Simulation summary

Compound & Space group & System & Functional & Remark & Result \\
\hline
ZnTlAs3O6 & R3 & - & HSE03 & - & computed E$_g$^dir 3.953 eV; Hill-averaged shear modulus G$_H$ 4.85 GPa; modulus of elasticity (Hill average) 13.43 GPa; C$_{11}$ 26.02 GPa; C$_{12}$ 10.17 GPa; C$_{13}$ 15.88 GPa \\
Ba$_2$Ag & I4/mcm & - & optB88-vdW & - & density of states within about 0.2 eV of the Fermi energy 1.245 states/eV per atom \\
Nb4AuGaC2 & P-6m2 & - & r2SCAN & - & density of states within about 0.2 eV of the Fermi energy 0.369 states/eV per atom \\
LaPdSn & P$\bar{6}$2m & - & MS1 & - & density of states within about 0.2 eV of the Fermi energy 0.276 states/eV per atom \\
CrPb$_2$ & P6$_2$22 & - & r2SCAN & not the ground state & computed band gap E$_g$ 0.00 eV \\
FrLiHgS$_2$ & I$\bar{4}$m2 & under +0.75% shear between [110] and [001] & r2SCAN & without LO-TO splitting & ω$_{max}$(Γ) 294 cm-1 \\
ScPtP & P-6m2 & - & PBEsol & - & lowest Γ-point phonon frequency excluding acoustic modes (imaginary reported as negative) 76.12 cm-1 \\
KLi$_5$Bi$_2$ & P3m1 & - & SG4 & - & cell volume per atom 25.5 A^3/atom \\